Computed values

Task: estimate the r2SCAN result for HfZr5FeAs2 in Amm2.
Answer: average nearest-neighbor distance around Hf (CN = 2) 2.875 Å

Task: estimate the r2SCAN result for Zr8Ti3HfN4 in C2/m.
Answer: average nearest-neighbor distance around Hf (CN = 2) 2.159 Å and average nearest-neighbor distance around Ti (CN = 2) 2.054 Å